- Co₁₃Ir₂ (P1̄), (112̄) face, terminated by Co₁₃Ir₂ over Co₁₃Ir₂: r2SCAN half the trace of the surface stress tensor (tensile positive) 3.2 N/m
- ordered SnTe₀.₇₅Se₀.₂₅ (Cmmm), (110) face, terminated by half a layer of TeSe over 2 Sn: r2SCAN+rVV10 half the trace of the surface stress tensor (tensile positive) 0.2 N/m
- CoNi₃Si₄ (P2₁/m), (012) face, terminated by 4 Si over CoNi₃: r2SCAN half the trace of the surface stress tensor (tensile positive) -0.9 N/m
- BaAgP3O9 (P212121), (001) surface, ending in O over O and BaO: r2SCAN half the trace of the surface stress tensor (tensile positive) 0.5 N/m
- V₃B₂ (P4/mbm), (201) face, terminated by B over V: r2SCAN half the trace of the surface stress tensor (tensile positive) 3.4 N/m
- Pd₃Be (Cmcm), (010) face, terminated by Pd over 2 Pd: r2SCAN half the trace of the surface stress tensor (tensile positive) 1.5 N/m
- rock-salt europium sulphide (Fm3̄m), (110) face, terminated by half a layer of EuS over EuS: r2SCAN+rVV10 half the trace of the surface stress tensor (tensile positive) 0.3 N/m
- SrCo₂GeN (Cmcm), (112) face, terminated by Co over Ge: r2SCAN half the trace of the surface stress tensor (tensile positive) 0.6 N/m
- beta-zirconium (Im3̄m), (310) face, terminated by Zr over Zr: r2SCAN half the trace of the surface stress tensor (tensile positive) 0.7 N/m
- dipotassium tritelluride (Pnma), (201) face, terminated by 2 Te over Te: r2SCAN+rVV10 half the trace of the surface stress tensor (tensile positive) 0.1 N/m
- Ca₅Pt₄Au (P4/mmm), (110) face, terminated by Ca₅Pt₄Au over Ca₅Pt₄Au: r2SCAN half the trace of the surface stress tensor (tensile positive) 1.1 N/m
- Hf₃InB (Pm3̄m), (111) face, terminated by half a layer of B over Hf₃In: r2SCAN half the trace of the surface stress tensor (tensile positive) 2.3 N/m